RPBE predicts that Fe/Ni(100) (single adatom) has a shortest distance to an Ni atom at the most stable adsorption site of 2.34 Å, a height above the topmost atom of the clean surface at the most stable adsorption site of 1.54 Å, a net atomic charge from Bader analysis at the most stable site of 0.31 e and a magnitude of the adatom's Hirshfeld magnetic moment (spin only) at the lowest-energy site of 3.28 Bohr magnetons.